DFT results

1. OH-terminated α-cristobalite SiO$_{2}$(101) with 4.9 single Si-OH groups per nm², band of the antisymmetric C-H stretch of CH3 bonded to Al (2 modes per cell) at the reacting site after the step O-SiMe3* + AlMe2(OiPr) → O-AlMe(OiPr)* + SiMe4 (earlier: SiMe3(NMe2) binds at O-H and loses NMe2 as HNMe2), computational cell 1.6 nm² in area: DFT (PBEsol) (remark: not checked against measurements; the product may have lower forms; rough, from few k-points) infrared band strength per cell, summed over the two in-plane axes 12 km/mol